Hf3ZrO8 (space group Pmm2), Y substituting for Hf (site 1 of 2), 1 in 6 by DFT (LDA) → a 3.580 Å, b lattice parameter 7.164 Å, lattice parameter c 5.084 Å, average of the 8 shortest interatomic distances from the doping site 2.289 Å, ΔV/V (per-atom volumes) 2.137 %
Al18 Ta4 Ti1 W1 (space group Cmmm), neutral Al-site vacancy (V_Al) (next to 8 Al and 4 Ta), 48-atom cell by DFT-r2SCAN → electronic DOS in a window of about ±0.4 eV centered on the Fermi energy 0.256 states/eV per atom
Al1 As3 Ga2 (space group Imm2), (1 0 0) surface, 8.1 Å film by HSE06@PBE → calculated direct band gap 1.906 eV
diamond cubic Si, (0 0 1) surface, 9.5 Å film, hydrogen-capped by MACE-MPA-0 (machine-learned potential) → γ (relative to bulk and molecular H₂) 0.529 J/m²
cristobalite-type GeO₂ (space group P4₁2₁2), (0 0 1) surface, 5.4 Å film by PBEsol+D3(BJ) (remark: doubtful: it includes the strain energy of another functional's geometry) → surface energy σ 1.7 J/m²
O3 Pb1 Sn2 (space group P2₁/m) by rev-vdW-DF2 → formation energy per atom -1.4 eV atom⁻¹
Mo3 S2 Se1 Te3, freestanding sheet by DFT-PBE (remark: doubtful) → conduction band minimum below the vacuum level 4.0 eV
C6 Nb1 Ta5 (space group C2/m) by SevenNet-0 (machine-learned potential) → shear modulus (VRH average) 128.8 GPa, E_VRH 339.5 GPa
As3 Ga1 In2 (space group Imm2), (0 1 0) surface, 12.6 Å film by DFT-PBEsol → E_vac − E_VBM 4.8 eV
ordered InSe₀.₅S₀.₅ (space group R3m), Te on the Se site (Te_Se), 1 in 7 by HSE06@PBE → calculated width of the largest electronic gap close to EF 1.038 eV, calculated energy separation between the highest filled and lowest empty states 1.038 eV
Sn4Ge3 (space group C2/m), (001) surface, 18.4 Å film by optB88-vdW (remark: doubtful: it includes the strain energy of another functional's geometry) → surface energy σ 0.3 J/m²
S2 Ti1 (space group P3̄m1), freestanding sheet, 4 layers by DFT-r2SCAN → E_vac − EF 5.9 eV
Cl2 N2 Nb1 W1 (space group Cm), freestanding sheet, 2 layers by DFT (LDA) (remark: doubtful) → E_vac − EF 4.2 eV
Ge2 N4 Sn1 (space group Imma), neutral N-site vacancy (V_N) (next to 3 Ge and 1 Sn), 28-atom cell, from the pure elements by DFT-PBE → formation energy E_f 1.3 eV
TiO2 (space group Fd-3m), N substituting for O, 1 in 16 by DFT-PBEsol → total spin magnetic moment of the cell 1 μB, maximum local spin moment 0.511 μB
C1 Hf3 N2 (space group I4/mmm), neutral Hf-site vacancy (V_Hf) (next to 1 C and 5 N), 30-atom cell by DFT-PBE → average displacement of first-nearest-neighbor atoms away from the defect site 0.123 Å, largest host-atom relaxation distance 0.129 Å